compound  method  C-C distance in the transition state (breaking bond) [Å]  magnitude of the transition state's imaginary frequency (rigid slab) [cm-1]  net Bader charge on the adsorbate in the transition state [e]  zero-point correction to the forward barrier [eV]
the reaction cyclo[C(C(C)2)CCC(CH3)(O)CHCH]* → cyclo[C(CC)CCC(CH3)(O)CHCH]* + C* on Ru(10-11)  rev-vdW-DF2  2.31  138  -2.38  -0.07